Ca2Mn2N (P4/mmm), +1% biaxial strain in the (001) plane | DFT (PBEsol) | net spin moment: 0.0 μB per atom
Hg2Co2OF6 (I41/amd) | r2SCAN meta-GGA | net spin moment: 0.0 μB per atom
NaV<sub>2</sub>O<sub>5</sub> (Cmcm, no. 63) | r2SCAN+rVV10 | net spin moment: 0.1 μB per atom
FeCo<sub>2</sub>Ni (P4mm, no. 99) | DFT (PBEsol) | net spin moment: 1.6 μB per atom